Calculated properties

With DFT-PBEsol, we obtain for MgSnBi2 (I-42d) a volume of 37.3 Å3/atom. Calculations on Pb2SnSSe2 (I4/mmm) with DFT-r2SCAN yield a volume of 28.0 Å3/atom. With EAM (force field), we obtain for TiCu3AgAl (Amm2) a max. Γ phonon freq. (computed cell) of 266.2 1/cm and an energy relative to the composition-weighted average of TiCu4Al and TiAg4Al in their Cmmm forms of 30.95 meV per atom. With HISS, we obtain for the (111) surface of YbIn3 (Pm-3m) (13.2 Å film) a work function of 3.88 eV. Calculations on PbFe2P4O14 (P-1) with DFT-r2SCAN (remark: not the ground state) yield a largest single-site spin moment (m_max) of 4.130 Bohr magnetons. Calculations on Ca4Ag4Bi3Sb (Pm) with DFT-PBEsol yield a volume of 25.2 Å3/atom. With DFT-HSE06, we obtain for the O_N defect (next to 2 Hf and 4 Nb) in HfNb4N5 (I4/m) (1 in 20) a density of states within about 0.4 eV of the Fermi energy of 0.260 states/eV per atom. Calculations on Zr5TaAsN5 (P1) (far pair) with r2SCAN-L (remark: doubtful: it includes the strain energy of another functional's geometry) yield an E_int of the pair (< 0 for attraction) of -1.510 eV. With DFT-PBEsol, we obtain for Gd3Pd3Cd2Sn (Amm2) an enthalpy of formation of -0.78 eV atom⁻¹. Calculations on a (100) slab of iridium monoboride (Cmcm) (4.0 Å film) with r2SCAN+SOC yield a work function of 5.15 eV. With r2SCAN+SOC, we obtain for the neutral Ar_i defect in Ba2Sr2Pd (P4/mmm) (30-atom cell) a density of states within about 0.4 eV of the Fermi energy of 0.816 states/eV per atom. Calculations on CaMgBi (I4/mmm) with PET-OMat-S (machine-learned potential) (remark: without LO-TO splitting) yield a highest Γ-point phonon frequency of 214 1/cm. With PET-MAD-S 1.6 (machine-learned potential), we obtain for the (11-20) surface of Ga2Al3PAs4 (R3m) (8.0 Å film) a surface formation energy of 0.79 J/m^2. With DFT (LDA), we obtain for ScTeI (Pmmn) (remark: doubtful) a me* of 0.79 m0. Calculations on In4HgTe3 (P2/c) with DFT-r2SCAN yield a density of states within about 0.4 eV of the Fermi energy of 0.329 states/eV per atom. Calculations on the Bi_Mg defect in Mg2CdZn2Te5 (I-4m2) (1 in 6) with DD-r2SCANH yield a total magnetization of the cell of 1 Bohr magnetons and a largest single-site spin moment (m_max) of 0.324 Bohr magnetons.